Simulation summary

Q: What does r²SCAN give for rhombohedral Sr<sub>2</sub>AgO<sub>2</sub>Br (#166)?
A: The formation energy is -2.24 eV/atom.

Task: estimate the r2SCAN+rVV10 result for monoclinic SnBiS (#12).
Answer: formation energy -0.21 eV/atom

Task: estimate the PBEsol result for orthorhombic Ti<sub>2</sub>Cr<sub>2</sub>CN<sub>3</sub> (#35) (+0.5% uniaxial strain along [001]).
Answer: mean atomic volume 8.9 Å³ per atom

Q: What does r²SCAN give for orthorhombic MoPtGa (#65) (+2% uniaxial strain along [100])?
A: The mean atomic volume is 15.3 Å³ per atom.

Task: estimate the PET-MAD-S 1.6 (machine-learned potential) result for monoclinic Cu<sub>4</sub>CdSn (#12).
Answer: bulk modulus B 106 GPa

Task: estimate the OFR2 result for Ti2WCr2Mo (C2/m).
Answer: formation energy -0.01 eV/atom

Q: What does HSEsol give for rhombohedral Ba<sub>2</sub>CoB<sub>2</sub>O<sub>6</sub> (#166) (+3.6% biaxial strain in the (0001) plane)?
A: The largest single-site spin moment (m<sub>max</sub>) is 2.744 Bohr magnetons.

Q: What does MVS give for trigonal GaBN<sub>2</sub> (#156)?
A: The electron band mass is 0.37 mₑ.

Q: What does PBEsol+SOC give for CoAgCuAl (Pmmm) (on the lattice of PtAgCuAl)?
A: The magnetic moment is 0.00 μB/atom.

Task: estimate the WC result for RbTlSc2Se4 (P-6m2) (remark: doubtful: it includes the strain energy of another functional's geometry).
Answer: formation energy -1.43 eV/atom

Q: What does r2SCANh give for tetragonal Hf<sub>2</sub>ZrTiO<sub>8</sub> (#111) (+0.5% biaxial strain in the (001) plane)?
A: The theoretical E<sub>g</sub> is 4.80 eV.

Task: estimate the r²SCAN result for cubic CaZn<sub>7</sub>O<sub>12</sub> (#204).
Answer: reflectance at 589 nm 62.62 %, n(589 nm) 0.972, absorption index k at 589 nm 2.551, n(193 nm) 1.585 and absorption index k at 193 nm 0.304

Q: What does DD-PBE0 give for rhombohedral LaYO<sub>3</sub> (#148)?
A: The theoretical direct band gap is 6.652 eV.

Q: What does vdW-DF-cx give for OsGaO4 (P21/c) (+0.5% biaxial strain in the (100) plane)?
A: The theoretical E<sub>g</sub> is 0.00 eV.

Task: estimate the TM result for hexagonal Au<sub>5</sub>Zn (#189) (-0.5% uniaxial strain along [0001]).
Answer: electronic density of states near the Fermi level (within about 0.2 eV) 0.280 states/eV per atom

Task: estimate the PBEsol0 result for monoclinic BaSrZrS<sub>4</sub> (#11).
Answer: theoretical E<sub>g</sub> 3.95 eV

Task: estimate the HSE06 result for Na2ZnSnSe4 (I-42m) (I-42m order with 100% unlike pairs).
Answer: theoretical E<sub>g</sub> 2.42 eV

Task: estimate the r²SCAN result for monoclinic Hf<sub>2</sub>Co<sub>3</sub>Ni<sub>4</sub> (#12) (-2.4% biaxial strain in the (010) plane).
Answer: electronic density of states near the Fermi level (within about 0.2 eV) 0.703 states/eV per atom, electron spin polarization in an energy window around E<sub>F</sub> -33.66 %, largest single-site spin moment (m<sub>max</sub>) 1.542 Bohr magnetons, ΔE vs. the undeformed cell 15.68 meV/atom and half-trace of the in-plane stress tensor (compression negative) -8.278 GPa

Q: What does MACE-MPA-0+D3(BJ) (machine-learned potential) give for trigonal Al<sub>6</sub>As<sub>5</sub>Sb (#156)?
A: The lowest Γ-point phonon frequency excluding acoustic modes (imaginary reported as negative) is 40.22 1/cm.

Task: estimate the PBEsol result for tetragonal HfTiZr<sub>4</sub>In<sub>4</sub> (#83) (remark: without LO-TO splitting).
Answer: highest Γ-point phonon frequency 240 1/cm

Task: estimate the DD-RSH-CAM+SOC result for trigonal Ba<sub>3</sub>SrSn<sub>2</sub>O<sub>6</sub> (#164).
Answer: theoretical E<sub>g</sub> 3.35 eV

Q: What does LDA give for tetragonal Ba<sub>4</sub>Mg<sub>3</sub>Zn (#123)?
A: The mean atomic volume is 35.3 Å³ per atom.

Q: What does HSEsol give for hexagonal CsAcS<sub>2</sub> (#194)?
A: The electron band mass is 0.54 mₑ.

Q: What does GAM give for Ru4Au5 (I4/mmm)?
A: The electronic density of states near the Fermi level (within about 0.2 eV) is 1.178 states/eV per atom.